zinc-blende InP in F-43m, In on P's site, charge +2, spin 1, about C3v symmetry, nucleus: In with 4 In at 2.85 to 3.34 Å, part of the defect and with the most spin / DFT-HSE06 (remark: the ground state is unsure; the isotropic part lacks core polarization) / principal ¹¹⁵In hyperfine value (smallest in size): -200 MHz / principal ¹¹⁵In hyperfine value (middle in size): -200 MHz / principal ¹¹⁵In hyperfine value (largest in size): -451 MHz
cubic GaP, (Cd_Ga + Te_P) complex, charge 0, atom: Ga with 3 P at 2.33 to 2.34 Å and 1 Te at 2.60 Å, 2.6 Å from the defect / DFT-r2SCAN / Bader charge of Ga (ground state): 0.76 e / change in the Bader charge of Ga (from the perfect crystal): -0.04 e
SiClN(C(CH3)(NCH3))(CH3) adsorbed on Co/Si-terminated CoSi2(110) / rev-vdW-DF2 / shortest bond from adsorbate N to surface Si: 1.75 Å / shortest bond from adsorbate C to surface Si: 2.02 Å / shortest bond from adsorbate Si to surface Co: 2.15 Å / shortest bond from adsorbate Si to surface Si: 2.54 Å / longest C-N bond length within the adsorbate: 1.48 Å / C-C bond length within the adsorbate: 1.54 Å
Si2H6 adsorbed on Si-terminated NbSi2(10-12) precovered with 6.5 Br per nm², A = 1.53 nm² / rev-vdW-DF2 (remark: the surface itself rearranges; an adsorbed state may be short-lived) / longest Si-H bond length within the adsorbate: 1.50 Å / Si-Si bond length within the adsorbate: 2.35 Å
HfN(100) slab, Hf/N-terminated, with adsorbed atomic O / rev-vdW-DF2 (remark: this method missed its lab check) / formation energy (against H2O(g) and H2(g)): -1.16 eV
V/Li co-substituted anatase TiO2 with 3 V and 1 Li on the Ti sublattice per 16 f.u., energetically preferred among sampled configurations, mechanically free, P1 structure / r2SCAN+rVV10 (remark: not checked against measurements) / largest displacement of O from its ideal site: 0.32 Å
reaction AlH3(N(CH3)3)* → AlH3* + N(CH3)3* on Al/Cu-terminated θ-CuAl2(101) / optB88-vdW//rev-vdW-DF2 (remark: this method puts whole depositions too far uphill; a bond is so stretched that an adsorbate may be little more than its pieces) / reaction energy (each species adsorbed separately): -0.05 eV
COOH adsorbate on Mo(110) precovered with acetylacetonate (acac) at an areal density of 2.3 nm⁻², 1.75 nm² cell, acac: acetylacetonate / r2SCAN+rVV10//rev-vdW-DF2 (remark: the same calculation in rev-vdW-DF2 missed its lab check on clean surfaces; the layer has a lower arrangement that the search missed) / formation energy (against H2O(g), CH4(g) and H2(g)): 0.97 eV
β-Ga2O3, clean (010) surface, ordered monolayer of the sulfonic acid C12H26O3S (R-SO3H → RSO3* + H*, R = dodecyl, H* on a surface anion) / BEEF-vdW on rev-vdW-DF2 geometries (remark: not checked against measurements; the uncoated surface has a lower, rebuilt form; a small difference, which magnifies errors) / reaction energy per added molecule (on going from 1.46 to 2.91 per nm², negative if favourable): -2.9 eV / reaction energy per added molecule (on going from 2.91 to 4.37 per nm², negative if favourable): -2.4 eV
amorphous Ga-Zn oxide (Ga:Zn = 1:2), O atom (of a hydroxyl; neighbours Ga at 1.90 Å (which has 4 O), Zn at 2.04 Å (4 O), Zn at 2.26 Å (5 O); H at 1.011 Å; 1.01 Å from the defect) at interstitial H (charge +1; as a hydroxyl; nearest metals Zn at 2.3 Å, Zn at 2.5 Å, Ga at 2.6 Å, Zn at 2.8 Å and Zn at 2.9 Å) / r2SCAN with a full core hole (remark: such values missed their lab check; a learned potential made the glass) / shift of the onset of the O K-edge absorption (relative to the same atom without the defect): 1.30 eV / shift of the centroid of the O K-edge absorption (relative to the same atom without the defect): 0.97 eV
rhodium interstitial in amorphous Hf2Si2O5N2, charge state q = +3, electron chemical potential at midgap, average over the cells' most stable sites / DD-PBE0 on r2SCAN geometries (remark: not checked against measurements; a learned potential made the glass; charge or spin leaves the guest in some cells) / solution energy (against a free Rh atom): -1.49 eV
C in #227, Mg_C, net magnetization 2 μB (q = 0), 1 μB (q = -1) / DD-r2SCAN (remark: such values missed their lab check) / relaxation energy (charge 0, from the geometry of charge -1): 0.15 eV / Huang Rhys factor (charge 0, from the geometry of charge -1): 1.9 / effective phonon energy (charge 0, along the 0/-1 configuration coordinate): 81 meV / relaxation energy (charge -1, from the geometry of charge 0): 0.16 eV / Huang Rhys factor (charge -1, from the geometry of charge 0): 1.8 / effective phonon energy (charge -1, along the 0/-1 configuration coordinate): 87 meV
orthorhombic-phase (100) Hf0.5Zr0.5O2 on top of a-SiO2, Zr atom (bonded to 6 O at 2.02 to 2.32 Å; 2.2 Å from the defect's centre; 6.3 Å into the orthorhombic Hf0.5Zr0.5O2 from the interface) at an O vacancy (charge 0; 4.5 Å into the orthorhombic Hf0.5Zr0.5O2 from the interface) in a stack / r2SCAN ΔSCF on HSE06 geometries (remark: atoms' shifts narrowly missed their lab check; one small model of the interface; the alloy is an ordered stand-in) / core-level Zr 3d binding-energy shift (relative to the same atom without the defect): -0.91 eV
In2O3 in the amorphous state, In atom (bonded to 6 O at 2.03 to 2.60 Å), quenched, defect-free, sample ID 5 / r2SCAN with semicore states (remark: such values missed their lab check, which had only other elements; a learned potential made the glass) / quadrupole coupling C_Q of ¹¹⁵In: -365 MHz
Si2N2O in #36, substitutional vanadium on the Si site, charge -1, spin 1, about C1 symmetry, nucleus: N with 2 Si at 1.67 Å and 1 V at 1.95 Å, 1.95 Å from the atom with the most spin / PBEsol on HSE06 geometries (remark: the sign means little, as η is near 1) / quadrupole coupling eQVzz/h of ¹⁴N: -1.13 MHz
β-Si3N4(0001) functionalized with NH2 at 6.0/nm² and NH at 6.0/nm², band of the bend of NH bonded to two Si (the highest in wavenumber of 3 such; one mode per cell) at the reacting site after the step N-H* + Si(nPr)Cl3 → N-Si(nPr)Cl2* + HCl, simulation cell of 1.5 nm² / DFT-PBEsol (remark: not checked against measurements; the product may have lower forms; rough, from few k-points) / infrared intensity (per cell, summed over both in-plane directions): 28 km/mol